DFT results

Within LAK + Landauer transport, the Sn-doped Σ9 (114)[1-10] symmetric tilt grain boundary in bcc Mo (substituting for Mo, 2.37 solute atoms per nm²) (remark: the same calculation in r2SCAN missed its lab check on pure metals' clean boundaries; may not be converged) is found to have a solute contribution to the specific grain boundary resistance of 0.029 fΩ m², a specific resistance of 0.988 fΩ m², an average electron reflection coefficient of 53.9 % and a Landauer G/A of 0.5456 ×10¹⁵ S/m².

Within PBEsol + Landauer transport, the Cl-doped (10-12)[1-210] symmetric tilt grain boundary in hcp Ru (substituting for Ru, 5.84 solute atoms per nm²) (remark: the same calculation in r2SCAN missed its lab check on pure metals' clean boundaries; may not be converged) is found to have a solute contribution to the specific grain boundary resistance of 0.359 fΩ m², a specific resistance of 0.904 fΩ m², an average electron reflection coefficient of 61.0 % and a Landauer G/A of 0.6751 ×10¹⁵ S/m².

Within LAK + Landauer transport, interstitial F at the Σ7 (321)[-111] symmetric tilt grain boundary in CsCl-type RuAl (1.0 solute atoms per nm²) (remark: the same calculation in r2SCAN missed its lab check on pure metals' clean boundaries; may not be converged) is found to have a solute contribution to the specific grain boundary resistance of -0.080 fΩ m², a specific resistance of 1.10 fΩ m², an average electron reflection coefficient of 60.0 % and a Landauer G/A of 0.5451 ×10¹⁵ S/m².

Within r2SCAN + Landauer transport, substitutional Co on the Al site at the Σ5(310)[001] symmetric tilt grain boundary of CsCl-type NiAl (1.29 solute atoms per nm²) (remark: this method missed its lab check on pure metals' clean boundaries; the functionals differ widely on the added resistance; what a magnetic solute adds depends strongly on the functional; may not be converged) is found to have a solute contribution to the specific grain boundary resistance of -0.005 fΩ m², a specific resistance of 0.570 fΩ m², an average electron reflection coefficient of 36.3 % and a Landauer G/A of 0.6374 ×10¹⁵ S/m².

aluminum impurity at the Σ5 (210)[001] symmetric tilt boundary in fcc iridium (substituting for Ir, 1.21 solute atoms per nm²) was studied in LAK + Landauer transport (remark: the same calculation in r2SCAN missed its lab check on pure metals' clean boundaries; may not be converged), where its solute contribution to the specific grain boundary resistance equals 0.122 fΩ m², its specific resistance equals 0.607 fΩ m², its average electron reflection coefficient equals 55.1 % and its Landauer G/A equals 0.9075 ×10¹⁵ S/m².

the θ-CuAl2 (101)[010] symmetric tilt grain boundary with Sn replacing Cu (1.08 solute atoms per nm²) was studied in LAK + Landauer transport (remark: the same calculation in r2SCAN missed its lab check on pure metals' clean boundaries; a lower structure of the clean boundary exists; may not be converged), where its solute contribution to the specific grain boundary resistance equals 0.128 fΩ m², its specific resistance equals 0.805 fΩ m², its average electron reflection coefficient equals 43.5 % and its Landauer G/A equals 0.5406 ×10¹⁵ S/m².

substitutional Al (on Si) at the (113) twin interface in Strukturbericht C54 TiSi2 (1.4 solute atoms per nm², with a the shortest axis and c the longest) was studied in r2SCAN + Landauer transport (remark: this method missed its lab check on pure metals' clean boundaries; may not be converged), where its solute contribution to the specific grain boundary resistance equals 0.050 fΩ m², its specific resistance equals 1.72 fΩ m², its average electron reflection coefficient equals 50.8 % and its Landauer G/A equals 0.2956 ×10¹⁵ S/m².

Si at the Σ17 (410)[001] symmetric tilt grain boundary in fcc Cu (substituting for Cu, 3.79 solute atoms per nm²) was studied in r2SCAN + Landauer transport (remark: this method missed its lab check on pure metals' clean boundaries; may not be converged), where its solute contribution to the specific grain boundary resistance equals 0.175 fΩ m², its specific resistance equals 0.304 fΩ m², its average electron reflection coefficient equals 25.6 % and its Landauer G/A equals 0.8445 ×10¹⁵ S/m².

Within PBEsol + Landauer transport, the Al-doped Σ7 (321)[-111] symmetric tilt grain boundary of fcc Rh (substituting for Rh, 1.23 solute atoms per nm²) (remark: the same calculation in r2SCAN missed its lab check on pure metals' clean boundaries; may not be converged) is found to have a solute contribution to the specific grain boundary resistance of -0.007 fΩ m², a specific resistance of 0.500 fΩ m², an average electron reflection coefficient of 53.4 % and a Landauer G/A of 1.069 ×10¹⁵ S/m².

Within PBEsol + Landauer transport, substitutional Si on Co sites at the Σ11 (113)[1-10] STGB in fluorite CoSi2 (2.13 solute atoms per nm²) (remark: the same calculation in r2SCAN missed its lab check on pure metals' clean boundaries; the solute hardly binds there; the solute's site lies off the boundary plane; may not be converged) is found to have a solute contribution to the specific grain boundary resistance of 0.080 fΩ m², a specific resistance of 1.96 fΩ m², an average electron reflection coefficient of 61.3 % and a Landauer G/A of 0.3134 ×10¹⁵ S/m².

substitutional S (Si site) at the (111) twin boundary of NiSi in the MnP structure (0.88 solute atoms per nm²) was studied in r2SCAN + Landauer transport (remark: this method missed its lab check on pure metals' clean boundaries; may not be converged), where its solute contribution to the specific grain boundary resistance equals 0.010 fΩ m², its specific resistance equals 1.56 fΩ m², its average electron reflection coefficient equals 48.9 % and its Landauer G/A equals 0.3131 ×10¹⁵ S/m².